1. orthorhombic La₂RhGa₃ (Fmmm): DFT-r2SCAN resistivity × MFP, worst axis 36.9 ×10⁻¹⁶ Ω m²
2. hexagonal TaNiIr (P6₃/mmc): DFT-r2SCAN resistivity × MFP, worst axis 38.9 ×10⁻¹⁶ Ω m²